Computed values

We ran r2SCAN with HSE06 band edges on the Vac_{S} defect in Mg2SeS in P3m1 and found that its ε(+2/0) − Ev is 2.15 eV and its Ec − ε(+2/0) is 1.71 eV.
We ran r2SCAN with HSE06 band edges on the C_{In} defect in InAuZr in F-43m and found that its ε(+1/0) − Ev is 0.33 eV, its donor ionization energy (+1/0) is 0.35 eV, its acceptor ionization energy (0/−1) is 0.40 eV, its Ec − ε(0/−1) is 0.28 eV, its ε(−1/−2) − Ev is 0.59 eV and its Ec − ε(−1/−2) is 0.09 eV.